{"compound": "Co", "space_group": "Fm-3m", "system": "interstitial C paired with Cu substituting for Co, 108-atom host supercell", "method": "DFT (r2SCAN)", "remark": "not checked against measurements; r2SCAN overstates cobalt's moment", "binding energy (of the most stable configuration found, positive if they attract) [eV]": 0.055}
{"compound": "Mo", "space_group": "Im-3m", "system": "interstitial O paired with W substituting for Mo, 108-atom host supercell", "method": "DFT (r2SCAN)", "remark": "not checked against measurements", "binding energy (of the most stable configuration found, positive if they attract) [eV]": 0.010}
{"compound": "Ru", "space_group": "P63/mmc", "system": "B-H pair (interstitial B and interstitial H), 96-site supercell, 4.70 Å apart, sharing no host neighbours, B beside 6 Ru, H beside 6 Ru", "method": "DFT (r2SCAN)", "remark": "not checked against measurements", "binding energy (positive if they attract) [eV]": -0.015}
{"compound": "Cu", "space_group": "Fm-3m", "system": "Al-Mo pair (Al on Cu's site and Mo on Cu's site), 108-site supercell, 2.64 Å apart, on lattice sites 2.53 Å apart, sharing 4 host neighbours", "method": "PBEsol on rescaled r2SCAN geometries", "remark": "the same calculation in r2SCAN missed its lab check on indium's pairs in Cu and Ag", "binding energy (positive if they attract) [eV]": 0.066}